Simulation summary

SiTe (space group Cmc2<sub>1</sub>)
functional: diffusion Monte Carlo on cohesion (with LDA's fixed nodes)
cohesive energy E<sub>coh</sub> from diffusion quantum Monte Carlo: 3.644 eV per atom

Sr2SnS4 (space group Ama2)
functional: DFT (r2SCAN)
magnetic moment: 0.00 μB per atom

Mn-Al compound MnAl<sub>3</sub> (space group P4<sub>2</sub>/mnm), (100) face
functional: DFT (r2SCAN)
surface formation energy: 1.56 J/m2

Zr-Fe-Co compound ZrFeCo (space group Imma)
functional: DFT (r2SCAN)
average volume per atom: 14.4 Å³/atom

magnesium zinc oxide (MgZnO<sub>2</sub>) (space group P3m1)
functional: DFT (r2SCAN)
average volume per atom: 11.8 Å³/atom

Rb2Ba2O3 (space group R-3m)
functional: DFT (r2SCAN)
E<sub>f</sub>: -2.00 eV per atom

barium silver arsenide (BaAgAs) (space group P6<sub>3</sub>/mmc)
functional: hybrid DFT (HSE06)
calculated minimum direct energy gap: 0.61 eV

CuGa2AsTe2 (space group I-4m2)
functional: DFT (r2SCAN)
modulus of rigidity (G): 33 GPa
Young's modulus (Y): 83 GPa

Ti-Ga compound Ti<sub>2</sub>Ga (space group P6<sub>3</sub>/mmc)
functional: DFT (r2SCAN)
maximum on-site magnetic moment: 1.05 μ_B
magnetic polarization J: 0.18 T
modulus of the electron spin polarization P(E<sub>F</sub>): 24 %
ferromagnetic stabilization energy relative to the lowest competing magnetic order: 36 meV per magnetic atom

RhAl2 (space group Fd-3m)
functional: DFT (r2SCAN)
E<sub>f</sub>: -0.85 eV per atom

Ba3Fe2O6 (space group P21/c)
functional: hybrid DFT (HSE06)
calculated minimum direct energy gap: 4.47 eV
density ρ: 4.95 g/cm^3
E<sub>hull</sub> (compound itself excluded from the hull): 8 meV per atom

Hf-Zr-In compound Hf<sub>2</sub>Zr<sub>3</sub>In<sub>3</sub> (space group Immm), (114) face
functional: DFT (r2SCAN)
WF: 4.17 eV

magnesium cobalt fluoride (MgCoF<sub>6</sub>) (space group C2/m)
functional: r2SCAN+U
average volume per atom: 11.9 Å³/atom

thallium bismuth telluride (TlBiTe<sub>2</sub>) (space group R-3m)
functional: AFQMC on cohesion (against r2SCAN+rVV10)
AFQMC correction to E<sub>coh</sub>: -0.04 eV per atom

barium copper sulfide (Ba<sub>2</sub>CuS<sub>3</sub>) (space group Cmc2<sub>1</sub>)
functional: DFT (r2SCAN)
E<sub>f</sub>: -1.62 eV per atom

BaV2O6 (space group C222), (011) surface
functional: DFT (r2SCAN)
remark: may be polar
surface formation energy: 0.58 J/m2